MoBiF6 (R-3), (10-10) facet, 4.9 Å film; HSE06 hybrid DFT; electron affinity 3.18 eV
BaMgH4 (Cmcm), (110) surface, 11.8 Å film; r²SCAN+SOC; electron affinity 0.80 eV
β-silicon nitride; GFN1-xTB (tight binding); calculated widest gap near the Fermi level 4.862 eV; calculated gap between filled and empty levels 4.862 eV; vs experiment: Si3N4 (amorphous): band gap 5.0 eV (298 K)
Cs3KAu2P2 (Pm), neutral Au on the K site, 32-atom cell, from the pure elements; r2SCAN meta-GGA; formation energy 1.09 eV
MgHfBi (P4/nmm); r²SCAN+SOC; density of states within about 0.2 eV of the Fermi level 0.356 states/eV per atom
SrPd6Sb4 (P-6m2), neutral Pd vacancy (11-fold site), 33-atom cell; vdW-DF-cx; density of states within about 0.4 eV of the Fermi level 0.477 states/eV per atom
TaNb2C2 (R-3m), (11-20) facet, 4.7 Å film; r2SCAN meta-GGA; surface energy 3.30 J/m2
ScGaN2 (Cm), (010) facet, 5.1 Å film; HISS; electron affinity 2.25 eV
Y2AgNi3Ge4 (C222), La substituting for Y, 1 in 6; r2SCAN meta-GGA; lattice constant a 5.830 Å; lattice constant b 5.866 Å; lattice constant c 9.856 Å; mean distance from the doped site to its 17 nearest neighbours 3.228 Å; change in volume per atom 1.350 %
InMnF3 (C2/m); r²SCAN+rVV10 (remark: not the ground state; doubtful: it includes the strain energy of another functional's geometry); formation energy -2.40 eV/atom
InGa6As4Sb3 (P1), neutral Sb vacancy (site 1 of 3), 28-atom cell, from the pure elements; r2SCAN meta-GGA; formation energy 2.82 eV
K2NiF4-type dicalcium silicate, vanadium-on-Si substitution, 1 in 9; r2SCAN meta-GGA; net spin moment of the cell 1 μB; largest spin moment on one atom 0.827 μB